Simulation summary

Task: estimate the rev-vdW-DF2 result for the band of the Hf-N stretch of N bonded to two C and Hf (mixed with the rock of CH3 bonded to C; skeletal bend at N bonded to two C and Hf; the higher in wavenumber of 2 such; one mode per cell) at the reacting site before the step O-H* + O-Hf(NEtMe)3* → (O)2Hf(NEtMe)2* + HNEtMe (earlier: Hf(NEtMe)4 binds at O-H and loses NEtMe as HNEtMe) on amorphous SiO2 surface with 4.1 OH groups per nm² (1.5 nm² cell) (remark: one small patch, and a learned potential made the glass).
Answer: mean internuclear distance r of the bonds taking part in the stretch 2.016 Å